Simulation summary

r2SCAN meta-GGA gives KAlSeS (C2) a volume of 28.5 Å³ per atom. HSE06 hybrid DFT gives monoclinic Rb2LiI3Br6 (C2/m) a volume of 43.4 Å³ per atom.